DFT results

ReOs3Ir3 (space group R3m, #160)
functional: r2SCAN meta-GGA
bulk modulus K: 394 GPa

BaLa2MnO5(111) surface (space group I4/mcm, #140)
functional: r2SCAN+U
surface energy σ: 0.9 J/m²